Computed values

amorphous In-Ga-Zn-O (In:Ga:Zn = 3:2:1), O atom (bonded to 3 In and 1 Zn; 3.98 Å from the defect) at interstitial H (charge +1; as a hydroxyl; nearest metals Ga at 2.5 Å, In at 2.6 Å, In at 2.8 Å, In at 3.1 Å and In at 3.3 Å)
functional: HSE06 on r2SCAN geometries
remark: such values missed their lab check; a learned potential made the glass
¹⁷O quadrupolar coupling constant C_Q: -2.54 MHz

amorphous In-Ga oxide (In:Ga = 1:5), O atom (neighbours Ga at 1.87 Å (which has 4 O), Ga at 1.88 Å (5 O), Ga at 1.90 Å (3 O); 2.64 Å from the defect) at interstitial H (charge -1; as H on metal; nearest metals Ga at 1.5 Å, Ga at 3.0 Å, Ga at 3.0 Å, Ga at 3.2 Å and Ga at 3.3 Å)
functional: r2SCAN
remark: such values missed their lab check; a learned potential made the glass; usually not the lowest form at this charge
¹⁷O quadrupolar coupling constant C_Q: 5.62 MHz
quadrupolar asymmetry: 0.30

amorphous In-Ga-Zn-O (In:Ga:Zn = 1:4:1), O atom (bonded to 1 In and 2 Ga; 1.72 Å from the defect) at interstitial H (charge +1; as a hydroxyl; nearest metals Ga at 2.3 Å, Zn at 2.3 Å, Ga at 2.4 Å, Ga at 2.5 Å and In at 2.8 Å)
functional: LAK on r2SCAN geometries
remark: such values missed their lab check; a learned potential made the glass
¹⁷O quadrupolar coupling constant C_Q: 4.59 MHz

amorphous oxide of Ga and Zn in the atomic ratio 2:1, O atom (bonded to 2 Ga and 2 Zn; 2.74 Å from the defect) at an O vacancy holding one H (charge +1; as H on metal; the missing O was bonded to 2 Ga and 1 Zn; nearest metals Ga at 1.7 Å, Zn at 2.0 Å, Ga at 2.5 Å, Zn at 2.9 Å and Ga at 3.1 Å)
functional: r2SCAN
remark: such values missed their lab check; a learned potential made the glass; includes a lasting rearrangement of the glass
¹⁷O quadrupolar coupling constant C_Q: -4.07 MHz
quadrupolar asymmetry: 0.39

amorphous oxide of In and Ga in the atomic ratio 2:1, O atom (bonded to 3 Ga; 2.92 Å from the defect) at an O vacancy holding one H (charge -1; as H on metal; the missing O was bonded to 2 In and 2 Ga; nearest metals In at 1.9 Å, Ga at 1.9 Å, Ga at 2.1 Å, In at 2.6 Å and Ga at 3.5 Å)
functional: r2SCAN
remark: such values missed their lab check; a learned potential made the glass; metals trap two of the electrons, and in HSE06 such forms are almost never as stable as charge +1
¹⁷O quadrupolar coupling constant C_Q: 7.04 MHz
quadrupolar asymmetry: 0.38

amorphous In-Ga-Zn-O (In:Ga:Zn = 2:3:1), O atom (bonded to 2 In and 1 Ga; 2.79 Å from the defect) at an O vacancy holding one H (charge -1; as H on metal; the missing O was bonded to 1 In, 1 Ga and 2 Zn; nearest metals Zn at 1.8 Å, Zn at 1.9 Å, Ga at 2.1 Å, In at 2.4 Å and In at 3.4 Å)
functional: LAK on r2SCAN geometries
remark: such values missed their lab check; a learned potential made the glass; metals trap two of the electrons, and in HSE06 such forms are almost never as stable as charge +1
¹⁷O quadrupolar coupling constant C_Q: 5.56 MHz

amorphous In-Ga-Zn-O (In:Ga:Zn = 1:2:1), O atom (of a hydroxyl; neighbours Ga at 1.89 Å (which has 4 O), Ga at 1.99 Å (5 O); H at 0.980 Å; 0.98 Å from the defect) at interstitial H (charge -1; as a hydroxyl; nearest metals Ga at 2.4 Å, Ga at 2.4 Å, In at 2.8 Å, Ga at 2.9 Å and Ga at 3.0 Å)
functional: r2SCAN
remark: such values missed their lab check; a learned potential made the glass; it may ionize in a larger cell; metals trap two of the electrons, and in HSE06 such forms are almost never as stable as charge +1; includes a lasting rearrangement of the glass
¹⁷O quadrupolar coupling constant C_Q: 8.15 MHz
quadrupolar asymmetry: 0.40

amorphous In-Ga oxide (In:Ga = 1:2), O atom (bonded to 1 In and 2 Ga; 2.79 Å from the defect) at interstitial H (charge -1; as a hydroxyl; nearest metals Ga at 2.3 Å, Ga at 2.4 Å, Ga at 2.6 Å, Ga at 3.0 Å and In at 3.3 Å)
functional: LAK on r2SCAN geometries
remark: such values missed their lab check; a learned potential made the glass; metals trap two of the electrons, and in HSE06 such forms are almost never as stable as charge +1
¹⁷O quadrupolar coupling constant C_Q: 4.12 MHz

amorphous In-Ga-Zn-O (In:Ga:Zn = 3:1:1), O atom (of a hydroxyl; neighbours Ga at 1.90 Å (which has 4 O), In at 2.25 Å (6 O); H at 0.979 Å; 0.98 Å from the defect) at interstitial H (charge -1; as a hydroxyl; nearest metals Ga at 2.5 Å, In at 2.6 Å, In at 2.6 Å, Ga at 2.6 Å and In at 3.1 Å)
functional: r2SCAN
remark: such values missed their lab check; a learned potential made the glass; metals trap two of the electrons, and in HSE06 such forms are almost never as stable as charge +1
¹⁷O quadrupolar coupling constant C_Q: -6.01 MHz
quadrupolar asymmetry: 0.49

a-InGaZnO4 (cooling rate 270 K/ps), O atom (bonded to 3 In; 3.74 Å from the defect) at an O vacancy with one H 3.6 Å away (charge -1; as H on metal; the missing O was bonded to 2 In and 1 Ga; the metals nearest to the vacant site are Zn at 1.5 Å, In at 1.9 Å, Zn at 2.1 Å, Zn at 2.6 Å and Ga at 3.0 Å)
functional: r2SCAN
remark: such values missed their lab check; a learned potential made the glass; metals trap two of the electrons, and in HSE06 such forms are almost never as stable as charge +1; includes a lasting rearrangement of the glass
¹⁷O quadrupolar coupling constant C_Q: 4.97 MHz
quadrupolar asymmetry: 0.45